hexagonal Pt<sub>2</sub>Si<sub>3</sub> [P6<sub>3</sub>/mmc] was studied in PBEsol, where its DOS near E<sub>F</sub> (about ±0.2 eV) equals 0.290 states/eV per atom.
Within r2SCAN, the (010) surface of HfZrH4 [C2/m] (3.5 Å film) is found to have a DOS near E<sub>F</sub> (about ±0.2 eV) of 0.405 states/eV per atom.
Within r2SCAN, a thin (11-20)-oriented layer of NbTaC (about 9 Å thick, with V for the outermost Ta) is found to have a DOS near E<sub>F</sub> (about ±0.2 eV) of 0.430 states/eV per atom, a spin polarisation near the Fermi level of 9.46 % and a largest atomic spin magnetic moment of 1.101 μ_B.
Within PBE, the trigonal MoTiC (11-20) surface [P3m1] (4.5 Å film) is found to have a DOS near E<sub>F</sub> (about ±0.2 eV) of 0.822 states/eV per atom.
Within rVV10, B2 RhMg (remark: doubtful) is found to have a DOS near E<sub>F</sub> (about ±0.2 eV) of 0.618 states/eV per atom.
tetragonal PbYPS [P4/mmm] was studied in PBEsol, where its DOS near E<sub>F</sub> (about ±0.2 eV) equals 0.059 states/eV per atom.
Within PBEsol, monoclinic NiFe<sub>4</sub> [C2/m] is found to have a DOS near E<sub>F</sub> (about ±0.2 eV) of 1.118 states/eV per atom, a spin polarisation near the Fermi level of -17.03 % and a largest atomic spin magnetic moment of 2.401 μ_B.
the cubic gold (111) surface [Fm-3m] (7.1 Å film) was studied in r²SCAN+D3(BJ), where its DOS near E<sub>F</sub> (about ±0.2 eV) equals 0.294 states/eV per atom.